DFT results

1. Al3GaAs4 (P3m1): GGA-PBEsol Hill-averaged shear modulus G_H 39.09 GPa, aggregate Young's modulus Y (VRH) 99.19 GPa, single-crystal elastic constant C11 129.3 GPa, single-crystal elastic constant C12 48.94 GPa, single-crystal elastic constant C13 34.59 GPa
2. ordered W0.5Mo0.5S2, 2D sheet, in-plane strain: -2%, biaxial: Stillinger-Weber (force field) E_strained − E_unstrained 10.75 meV per atom, average in-plane stress (tensile positive) -3.212 N/m
3. InSb3Se3Te3 (Cm): PBE+D3(BJ) (remark: doubtful) DOS near E_F (about ±0.2 eV) 0.042 states/eV per atom
4. Hg3AsSe4I (P63mc): GGA-PBEsol (remark: doubtful) m_h* (harmonic average over directions) 1.056 m_0